Formula  Space group  Case  Method  Remark  Ionization potential [eV]
CsGdTe4(100) surface  P4/nbm  13.5 Å film  r²SCAN  -  4.6
Ge3Se2Te(010) surface  P2_1/m  8.1 Å film  LDA  -  4.8
BiSb3S3Te3  Pm  sheet, 1 layer  revTPSS  doubtful  5.2
TlCuZrSe3(110) surface  Cmcm  7.4 Å film  HSE06  -  5.6